{"compound": "wurtzite AlN", "space_group": "#186", "system": "K_Al center, charge -1, spin 1/2, about Cs symmetry, nucleus: N with 4 Al at 1.86 to 1.90 Å, 2.73 Å from the atom with the most spin, mean of 2 alike", "method": "r²SCAN on HSE06 geometries", "quadrupole coupling eQVzz/h of ¹⁴N [MHz]": -0.23, "net spin on the atom (in its Voronoi cell) [electrons]": 0.048}
{"compound": "zinc blende BN", "system": "Co_B center, charge 0, spin 1, about Cs symmetry, nucleus: N with 3 B at 1.51 to 1.55 Å and 1 Co at 1.77 Å, 1.77 Å from the atom with the most spin", "method": "r²SCAN on HSE06 geometries", "remark": "the sign means little, as η is near 1", "quadrupole coupling eQVzz/h of ¹⁴N [MHz]": -0.64}
{"compound": "wurtzite GaN", "system": "Ge_Ga–Fe_Ga complex, charge +1, spin 5/2, about Cs symmetry, nucleus: N with 1 Ge at 1.88 Å, 2 Ga at 1.98 Å and 1 Fe at 2.01 Å, 2.01 Å from the atom with the most spin", "method": "r²SCAN on HSE06 geometries", "quadrupole coupling eQVzz/h of ¹⁴N [MHz]": 1.44, "net spin on the atom (in its Voronoi cell) [electrons]": 0.153}